DFT results

MoP on top of 6H-SiC (0001) by r²SCAN with HSE06 band edges (remark: this method failed its lab check) -> electron Schottky barrier 0.12 eV, hole Schottky barrier 2.79 eV
1L-PtTe<sub>2</sub> supported on Mo (110) by r²SCAN+rVV10 with HSE06 band edges (remark: this method failed a lab check: a barrier's change between two contacts, against spectra) -> electron Schottky barrier 1.013 eV, hole Schottky barrier -0.362 eV
hexagonal NbB<sub>2</sub> (10-11) on top of cubic Rb<sub>2</sub>Te (110) by r²SCAN+rVV10 with HSE06 band edges (remark: this method failed a lab check: a barrier's change between two metals on one substrate) -> electron Schottky barrier 0.63 eV, hole Schottky barrier 1.89 eV
Ti<sub>3</sub>SiC<sub>2</sub> on top of O-terminated diamond (110) by r²SCAN with HSE06 band edges (remark: this method failed its lab check) -> electron Schottky barrier 4.01 eV, hole Schottky barrier 1.29 eV